First-principles data

SiO2 on Si(001) (model 3), Si atom (bonded to 1 F at 1.58 Å and 3 O at 1.60 to 1.62 Å; bonded to the added F; 3.6 Å into the amorphous SiO2 from the interface) at a Si dangling bond (backed by three O) with added F (charge 0; 3.9 Å into the amorphous SiO2 from the interface) in a stack by HSE (remark: one small model of the interface) => ground-state IAO charge of Si 1.92 e
HfO2/SiO2 on Si(001) (model 2), Si atom (bonded to 1 O at 1.60 Å and 2 Si at 2.27 to 2.28 Å; 0.0 Å from the defect's centre; 1.0 Å into the Si from the Si/SiO2 interface at the channel's upper face) at a Si dangling bond (backed by two Si and one O) (charge +1; 1.0 Å into the Si from the Si/SiO2 interface at the channel's upper face) in a stack by HSE (remark: one small model of the interface) => ground-state IAO charge of Si 0.85 e